Computed values

HSE06 hybrid DFT predicts that V_Ga–Zr_Ga in monoclinic gallium(III) oxide (on the 4-fold O-coordinated Ga site (mean Ga–O 1.84 Å) and the 6-fold O-coordinated Ga site (mean Ga–O 2.00 Å), magnetic moment 1 μB in the -1 charge state and 0 μB in the -2 state, metastable configuration for charges -1 and -2) (remark: one charge is never the lowest (negative U); the host also self-traps holes; such energies were too low in their lab check) has a vertical emission energy for radiative hole capture at charge state -2 of 0.87 eV and a vertical absorption energy for exciting a valence band electron to the defect at charge -1 of 3.39 eV.
DD-r²SCAN predicts that H_i–F_O in alpha-aluminum oxide (M_tot = 1 μ_B at q = +1, M_tot = 0 μ_B at q = 0) (remark: one charge is never the lowest (negative U); such values missed their lab check) has an E_em for electron capture at q = +1 (vertical, if radiative) of 2.17 eV, a vertical electron photoionization energy of the defect in charge state 0 of 8.29 eV, a vertical emission energy for radiative hole capture at charge state 0 of 1.86 eV and a vertical absorption energy for exciting a valence band electron to the defect at charge +1 of 7.98 eV.
HISS gives N_O in baddeleyite (zirconium dioxide) (3-fold Zr-coordinated O site, mean distance 2.09 Å, total magnetic moment 1 μB for q = +2 and 0 μB for q = +1, metastable configuration for q = +2) (remark: one charge is never the lowest (negative U); the host also self-traps holes; such values missed their lab check) a vertical emission energy for radiative hole capture at charge state +1 of 0.80 eV and a vertical absorption energy for exciting a valence band electron to the defect at charge +2 of 3.69 eV.
HISS gives V_Si–P_Si in α-quartz silica [P3_221] (net spin moment: 1 μB for charge -2, 0 μB for charge -3, metastable defect configuration for charge -3) (remark: one charge is never the lowest (negative U); an unsure charge correction; such values missed their lab check) an E_em for electron capture at q = -2 (vertical, if radiative) of 1.01 eV, a vertical electron photoionization energy of the defect in charge state -3 of 4.53 eV, a vertical emission energy for radiative hole capture at charge state -3 of 4.45 eV and a vertical absorption energy for exciting a valence band electron to the defect at charge -2 of 7.96 eV.
DD-r²SCAN gives H_i–W_Hf in ordered Hf0.5Zr0.5O2 [Pc] (net spin moment: 1 μB for charge 0, 2 μB for charge -1, metastable defect configuration for charge 0) (remark: such values missed their lab check) an E_em for electron capture at q = 0 (vertical, if radiative) of 0.97 eV and a vertical electron photoionization energy of the defect in charge state -1 of 3.24 eV.
DD-r²SCAN predicts that Cd_Ga–Cd_Ga in gallium nitride (M_tot = 3 μ_B at q = +1, M_tot = 2 μ_B at q = 0) (remark: the spin is unsure; such values missed their lab check) has an E_em for electron capture at q = +1 (vertical, if radiative) of 2.98 eV and a vertical absorption energy for exciting a valence band electron to the defect at charge +1 of 0.71 eV.
r2SCAN meta-GGA predicts that V_Al–S_N in aluminum nitride (M_tot = 1 μ_B at q = -1, M_tot = 0 μ_B at q = -2) (remark: such energies were too low in their lab check) has an E_em for electron capture at q = -1 (vertical, if radiative) of 2.19 eV, a vertical electron photoionization energy of the defect in charge state -2 of 3.49 eV, a vertical emission energy for radiative hole capture at charge state -2 of 1.42 eV and a vertical absorption energy for exciting a valence band electron to the defect at charge -1 of 2.71 eV.
r2SCAN meta-GGA gives O_F in fluorite calcium fluoride (M_tot = 0 μ_B at q = +1, M_tot = 1 μ_B at q = 0) (remark: such energies were too low in their lab check) an E_em for electron capture at q = +1 (vertical, if radiative) of 1.88 eV and a vertical absorption energy for exciting a valence band electron to the defect at charge +1 of 6.15 eV.
r2SCAN meta-GGA predicts that Na on In's site in bixbyite In2O3 [Ia-3] (on the In site with 6 O neighbours at a mean 2.18 Å, net spin 1 μB at charge -1 and 0 μB at charge -2) (remark: one charge is never the lowest (negative U); such energies were too low in their lab check) has an E_em for electron capture at q = -1 (vertical, if radiative) of 0.77 eV.
HSE06 hybrid DFT gives V_Ga–Hf_In in IGZO [P2/m] (cation-ordered structure, In site coordinated by 6 O, average distance 2.19 Å, total magnetic moment 3 μB for q = +3 and 2 μB for q = +2) (remark: the same atoms are lower as another defect; the spin is unsure; such energies were too low in their lab check) an E_em for electron capture at q = +3 (vertical, if radiative) of 1.36 eV and a vertical absorption energy for exciting a valence band electron to the defect at charge +3 of 1.66 eV.
HISS gives Ni_La in hexagonal lanthana (M_tot = 3 μ_B at q = 0, M_tot = 2 μ_B at q = -1) (remark: the host also self-traps holes; such values missed their lab check) a vertical emission energy for radiative hole capture at charge state -1 of 0.43 eV and a vertical absorption energy for exciting a valence band electron to the defect at charge 0 of 3.35 eV.
DD-r²SCAN gives Ti on Hf's site next to interstitial H in monoclinic HfO2 [P21/c] (net spin 1 μB at charge -2 and 2 μB at charge -3) (remark: the pair isn't bound at some charges; the host also self-traps holes; such values missed their lab check) a vertical emission energy for radiative hole capture at charge state -3 of 4.81 eV.
r2SCAN meta-GGA gives Si_C–Mg_Si in 4H-silicon carbide [P6_3mc] (Si on h and C on k, m = 1 μB at charge +1, m = 0 μB at charge 0, q = 0 in a metastable configuration) (remark: it has rearranged away from the named sites; one charge is never the lowest (negative U); such energies were too low in their lab check) an E_em for electron capture at q = +1 (vertical, if radiative) of 1.50 eV, a vertical electron photoionization energy of the defect in charge state 0 of 2.49 eV, a vertical emission energy for radiative hole capture at charge state 0 of 0.11 eV and a vertical absorption energy for exciting a valence band electron to the defect at charge +1 of 1.11 eV.
r2SCAN meta-GGA predicts that C on Si's site next to Hf on Si's site in beta-Si3N4 [P63/m] (net spin 1 μB at charge +1 and 0 μB at charge 0, in a metastable form at charge 0) (remark: such energies were too low in their lab check) has an E_em for electron capture at q = +1 (vertical, if radiative) of 3.58 eV and a vertical absorption energy for exciting a valence band electron to the defect at charge +1 of 1.41 eV.
DD-r²SCAN predicts that Ga on Ge's site next to S on Ge's site in diamond-cubic Ge [Fd-3m] (net spin 0 μB at charge +1 and 1 μB at charge 0) (remark: depends on the cell's size; such values missed their lab check) has an E_em for electron capture at q = +1 (vertical, if radiative) of 0.19 eV, a vertical electron photoionization energy of the defect in charge state 0 of 0.26 eV, a vertical emission energy for radiative hole capture at charge state 0 of 0.45 eV and a vertical absorption energy for exciting a valence band electron to the defect at charge +1 of 0.51 eV.
HISS gives Os_Ti in rutile (titanium dioxide) (M_tot = 3 μ_B at q = +1, M_tot = 2 μ_B at q = 0) (remark: depends on the cell's size; the host also self-traps holes; such values missed their lab check) a vertical emission energy for radiative hole capture at charge state 0 of 1.80 eV and a vertical absorption energy for exciting a valence band electron to the defect at charge +1 of 3.69 eV.